Simulation summary

DFT (r2SCAN) gives the (11-20) facet of PbTiO3 (PTO) in R3m a γ_surf of 0.9 J/m2.
DFT (r2SCAN) gives the (120) facet of Cu2CdTiSe4 in Pmn21 a γ_surf of 0.2 J/m2.
DFT (r2SCAN) predicts that the (001) facet of ScCuAl4 in I4/mmm has a γ_surf of 1.4 J/m2.
DFT (r2SCAN) gives the (0001) surface of NiTe in R-3m (no spin) a γ_surf of 0.1 J/m2.